Simulation summary

We ran r²SCAN on substitutional Ru on the Fe site in SrFe4Sb12 (strontium iron antimonide) (Im-3) (x_Ru = 25%) and found that its total spin magnetic moment of the cell is 1.986 μB and its maximum local spin moment is 1.098 μB.
As measured, CuCl (F-43m) has a band gap of 3.4 eV. When wurtzite cuprous chloride (P6_3mc) is calculated with HSE06+D3(BJ), the theoretical VBM–CBM gap is 2.38 eV.
We ran r2SCAN+D3(BJ) on In4GaSb3As2 (Cm) (remark: doubtful: it includes the strain energy of another functional's geometry) and found that its ΔE_mix vs. Imm2 In4GaSb5 and Imm2 In4GaAs5 is 11.35 meV atom⁻¹.
When the (010) surface of CaSb2 (P21/m) (10.7 Å film) is calculated with PBE, the surface formation energy is 0.55 J/m².